DFT results

Cd4SeSTe2 (Pm) (+2.4% biaxial strain in the (001) plane) was studied in r2SCAN, where its cell volume per atom equals 31.8 A^3/atom.

Ti2WMoSi4 (Pm) (+3% biaxial strain in the (001) plane) was studied in LDA, where its cell volume per atom equals 14.4 A^3/atom.